Calculated properties

According to scalar-relativistic PBE0, the Cl + Sb system (two neutral atoms in free space) (lowest electronic state found, head-on collision, by centre-of-mass energy) (remark: not checked against measurements) has a distance of closest approach (at 1 eV) of 1.824 Å, a distance of closest approach (at 3 eV) of 1.751 Å, a distance of closest approach (at 10 eV) of 1.598 Å, a distance of closest approach (at 30 eV) of 1.387 Å, a distance of closest approach (at 100 eV) of 1.096 Å and a distance of closest approach (at 300 eV) of 0.827 Å.
According to scalar-relativistic LDA, the Au + Au system (two neutral atoms in free space) (lowest electronic state found, head-on collision, by centre-of-mass energy) (remark: not checked against measurements) has a distance of closest approach (at 1000 eV) of 0.791 Å and a distance of closest approach (at 3000 eV) of 0.596 Å.
According to scalar-relativistic ωB97M-V, the Ar + Rb system (two neutral atoms in free space) (lowest electronic state found, head-on collision, by centre-of-mass energy) (remark: not checked against measurements) has a distance of closest approach (at 1 eV) of 2.509 Å, a distance of closest approach (at 3 eV) of 2.190 Å, a distance of closest approach (at 10 eV) of 1.826 Å, a distance of closest approach (at 30 eV) of 1.473 Å, a distance of closest approach (at 100 eV) of 1.093 Å and a distance of closest approach (at 300 eV) of 0.805 Å.
At the scalar-relativistic PBE0 level, the B + Fe system (two neutral atoms in free space) (lowest electronic state found, head-on collision, by centre-of-mass energy) (remark: not checked against measurements) shows a distance of closest approach (at 1 eV) of 1.289 Å, a distance of closest approach (at 3 eV) of 1.209 Å, a distance of closest approach (at 10 eV) of 1.057 Å, a distance of closest approach (at 30 eV) of 0.881 Å, a distance of closest approach (at 100 eV) of 0.676 Å and a distance of closest approach (at 300 eV) of 0.4957 Å.